DFT results

crystal & symmetry & theory & remark & magnetic moment [μ_B/atom] \\
\hline
B$_9$C$_2$N$_9$ & P1 & r²SCAN+rVV10 & - & 0.00 \\
AlBCaO$_4$ & Ccc2 & r2SCAN & - & 0.00 \\
Br$_6$Mg$_2$Os & R$\bar{3}$ & r²SCAN+rVV10 & - & 0.00 \\
W2Mo2C3 & Pmn21 & r2SCAN & - & 0.00 \\
Nb2PbB3 & Cmmm & r2SCAN & - & 0.00 \\
rocksaline MgN$_2$W & - & r²SCAN+rVV10 & - & 0.00 \\
O$_{32}$Sb$_{11}$Ta$_4$Tl & P1 & r2SCAN & - & 0.00 \\
La$_2$O$_6$W & P2$_1$/c & r²SCAN+U & - & 0.00 \\
Cl$_{36}$MnNa$_{18}$V$_5$ & P2 & HSE06 & the magnetic order is undecided & 0.23 \\
Ir9(NH3)2(AsS)9 & P21 & rev-vdW-DF2 & - & 0.00 \\
In$_8$SSe$_{15}$Zn$_4$ & R3m & r2SCAN & - & 0.00 \\
RhBO3 & P-62c & r2SCAN & - & 0.00 \\
Co$_7$Ge$_4$ & Cmcm & r2SCAN & - & 0.76 \\
BaGaLuO$_2$Se$_2$ & Pnma & r²SCAN+rVV10 & - & 0.00 \\
C$_4$MoTi$_3$ & Cmmm & r2SCAN & - & 0.00 \\
Sr2MgMoO6 & I4/m & r2SCAN & - & 0.00 \\
La$_2$O$_9$Ti$_3$ & I4/mcm & r2SCAN & - & 0.00 \\
Ti15S16 & Cm & r2SCAN & the magnetic order is undecided & 0.00 \\
BNb$_5$Si$_3$ & P6$_3$/mcm & r2SCAN & - & 0.00 \\
Cu$_2$HgO$_4$ & P$\bar{1}$ & r2SCAN & - & 0.00 \\
Li$_5$Mg$_2$N$_3$ & R3m & r2SCAN & - & 0.00 \\
BiLa$_6$O$_{12}$Y & R$\bar{3}$ & r²SCAN+rVV10 & - & 0.00 \\
Sc2RhGa & Fm-3m & r2SCAN & - & 0.00 \\
2H-SSeW & - & r²SCAN+rVV10 & - & 0.00 \\